First-principles data

When tetragonal LaPd₄Sb₂(310) surface (P4₂/mnm) is calculated with r²SCAN, the surface energy is 1.05 J/m². We ran isotropic Eliashberg theory in r²SCAN on orthorhombic Pr₂Cu₂Ge₃ (Cmcm) and found that its superconducting temperature by isotropic Eliashberg theory in r2SCAN is 0.0 K. When orthorhombic CdBeS₂(010) surface (Pna2₁) is calculated with r²SCAN, the ionization potential is 6.53 eV. We ran r²SCAN on the (010) surface of MgSnN2 (Pna21) and found that its surface energy is 1.77 J/m². We ran r²SCAN+U on monoclinic KNiSbO₄(100) surface (C2) and found that its ionization potential is 2.60 eV. When monoclinic Cd₂FeSbO₆(113̄) surface (P2₁/c) is calculated with r²SCAN, the surface energy is 1.20 J/m². We ran HSE06, on the structure from r²SCAN+U on rhombohedral FeSb₃(PO₄)₆ (R3) and found that its electronic permittivity is 2.77. We ran r²SCAN on orthorhombic Ba₃B₂N₄ (P2₁2₁2₁) and found that its bulk modulus is 59 GPa.